First-principles data

Task: estimate the HSE06 on r2SCAN geometries result for sulfur interstitial at the 30° Shockley partial in silicon (No. 227) (Burgers vector 1/6⟨112⟩, line along ⟨110⟩, glide plane (111), core structure: glide set, with its core atoms paired along the line, one defect per 15.4 Å of line) (remark: the same calculation in r2SCAN missed its lab check).
Answer: binding energy to the dislocation (positive = attractive) at a Fermi level 0.16 eV above the VBM 1.80 eV and binding energy to the dislocation (positive = attractive) at a Fermi level 1.11 eV above the VBM 1.80 eV

Q: What does RPBE on PBEsol geometries give for interstitial He at the 1/2⟨111⟩ 71° mixed dislocation in Mo (Im-3m) (Burgers vector 1/2⟨111⟩, line along ⟨111⟩, glide plane (110), one defect per 8.1 Å of line) (remark: the same calculation in r2SCAN missed its lab check in other metals)?
A: The dislocation binding energy Eb (Eb > 0 means attraction) is 2.21 eV.

Task: estimate the r²SCAN result for tin on the silicon sublattice at the Si core of a basal 30° Shockley partial in silicon carbide (No. 186) (4H polytype, Burgers vector 1/3⟨1-100⟩, line along ⟨11-20⟩, glide plane (0001), core structure: glide set, with its core atoms paired along the line, one defect per 12.3 Å of line) (remark: this method missed its lab check in Si).
Answer: binding energy to the dislocation (positive = attractive) at a Fermi level 0.44 eV above the VBM 0.62 eV and binding energy to the dislocation (positive = attractive) at a Fermi level 2.44 eV above the VBM 0.62 eV

Task: estimate the r²SCAN result for As substituting for N at a mixed (a+c) threading dislocation in gallium nitride (No. 186) (1/3⟨11-23⟩(1-100) slip system, dislocation line along [0001], lowest-energy core configuration found, 1 defect per 10.4 Å of dislocation length) (remark: this method missed its lab check in Si; the core shifts or is rebuilt, so it depends on the defects' spacing; may not be converged with the cell's size).
Answer: defect–dislocation interaction energy at defect charge q = 0, with attraction counted as positive 3.90 eV and defect–dislocation interaction energy at defect charge q = +1, with attraction counted as positive 4.71 eV

Q: What does r²SCAN give for H interstitial at the As-core 30° Shockley partial dislocation in gallium arsenide (No. 216) (Burgers vector 1/6⟨112⟩, line along ⟨110⟩, glide plane (111), core structure: glide set, with its core atoms paired along the line, one defect per 16.0 Å of line) (remark: this method missed its lab check in Si; includes the potential of a charged line, which depends on the cell)?
A: The binding energy to the dislocation (positive = attractive) for a mid-gap Fermi level, charge state -1 at the core and +1 in the bulk is 1.41 eV and the defect–dislocation interaction energy at defect charge q = -1, with attraction counted as positive is 1.85 eV.

Q: What does dielectric-dependent r2SCAN hybrid on r2SCAN geometries give for oxygen interstitial at the 30° Shockley partial in germanium (No. 227) (Burgers vector 1/6⟨112⟩, line along ⟨110⟩, glide plane (111), core structure: glide set, with its core atoms paired along the line, one defect per 16.1 Å of line) (remark: the same calculation in r2SCAN missed its lab check in Si; an electronic state is unsure)?
A: The defect–dislocation interaction energy at defect charge q = 0, with attraction counted as positive is 0.83 eV.

Q: What does GGA-PBEsol give for Sc_Ru at a basal <a>-type edge dislocation in ruthenium (No. 194) (Burgers vector b = 1/3⟨11-20⟩, dislocation line ∥ ⟨1-100⟩, glide plane (0001), defect spacing along the line 9.3 Å) (remark: the same calculation in r2SCAN missed its lab check in other metals)?
A: The dislocation binding energy Eb (Eb > 0 means attraction) is 2.02 eV.

Task: estimate the r2SCAN on PBEsol geometries result for Rh-site Ti impurity at the 60° dislocation (b = 1/2⟨110⟩) in rhodium (No. 225) (b = 1/2⟨110⟩, ξ ∥ ⟨110⟩, (111) glide plane, defect repeated periodically every 8.0 Å along the line) (remark: this method missed its lab check in other metals).
Answer: dislocation binding energy Eb (Eb > 0 means attraction) 0.29 eV

Q: What does RPBE on PBEsol geometries give for Cu-site Si impurity at the 60° dislocation (b = 1/2⟨110⟩) in copper (No. 225) (b = 1/2⟨110⟩, ξ ∥ ⟨110⟩, (111) glide plane, defect repeated periodically every 7.6 Å along the line) (remark: the same calculation in r2SCAN missed its lab check)?
A: The dislocation binding energy Eb (Eb > 0 means attraction) is 0.13 eV.

Q: What does RPBE give for Cu on Ni's site at the 1/2⟨110⟩ edge dislocation in Ni (Fm-3m) (Burgers vector 1/2⟨110⟩, line along ⟨112⟩, glide plane (111), one defect per 8.7 Å of line) (remark: the same calculation in r2SCAN missed its lab check)?
A: The dislocation binding energy Eb (Eb > 0 means attraction) is 0.11 eV.

Task: estimate the r2SCAN on PBEsol geometries result for substitutional Ti on the W site at the 1/2⟨111⟩ 71° mixed dislocation in tungsten (No. 229) (b = 1/2⟨111⟩, ξ ∥ ⟨111⟩, (110) glide plane, defect repeated periodically every 8.2 Å along the line) (remark: this method missed its lab check).
Answer: dislocation binding energy Eb (Eb > 0 means attraction) 0.18 eV